Calculations on Rb3Sn2Br4Cl3 (Imm2) with r2SCAN+rVV10 yield a hole effective mass along the a axis of 0.18 m0 and a hole effective mass along c of 0.31 m0.
Calculations on C12H8AgF6N6P (P-1) with r2SCAN+rVV10 yield a m_h* along b of 0.55 m0.
Calculations on MnNaGeF5 (C2/c) with r2SCAN+U yield a hole effective mass at 15° from the normal to the ab plane of 7.4 m0, a m_h* (15° from a) of 12 m0 and a m_h* along b of 14 m0.
With r2SCAN+rVV10, we obtain for C16H20BrN (P21) a hole mass along an axis tilted 3° from [101] of 7.5 m0 and a m_h* along b of 32 m0.
With r2SCAN, we obtain for Zr2CaTeO8 (Cmmm) a hole effective mass along the a axis of 2.1 m0, a hole effective mass along c of 2.5 m0 and a m_h* along b of 2.8 m0.
With r2SCAN+rVV10, we obtain for KYCuBr5 (C2/c) a m_h* along b of 4.0 m0, a hole effective mass along the a axis of 6.7 m0 and an effective mass of holes along c* of 20 m0.
With r2SCAN, we obtain for GaScZnO4 (R3m) a hole effective mass in the ab plane of 1.6 m0.
With r2SCAN+U, we obtain for Mn3O2F4 (P-1) a hole mass along an axis tilted 21° from [110] of 1.5 m0, a hole mass along an axis tilted 23° from [1−11] of 3.9 m0 and a hole mass along an axis tilted 3° from [10−1] of 20 m0.